First-principles data

crystal & system & functional & remark & bond length O-Ge [Å] & bond length O-Hf (to the adsorbate) [Å] \\
\hline
(2×1)-reconstructed Ge(100) surface with one Ge–OH and one Ge–H per dimer, all Ge–OH on the same side of the row & surface O atom (bonded to Ge, and to Hf of the adsorbate; 0.1 Å above the adsorbate-free surface's top heavy atom) beside the adsorbed product of the step O-H* + HfCl4 → O-HfCl3* + HCl, at a coverage of 0.78/nm² & r2SCAN+rVV10 & the product may have lower forms & 1.80 & 1.90 \\